{"formula": "PdP2S6", "sg": "C2", "case": "sheet, 2 layers", "xc": "v2-sregTM", "conduction band minimum below the vacuum level [eV]": 5.43}
{"formula": "Mg2Cd3S5", "sg": "R-3m", "case": "(11-20) surface plane, t_film = 7.5 Å", "xc": "HISS", "conduction band minimum below the vacuum level [eV]": 3.97}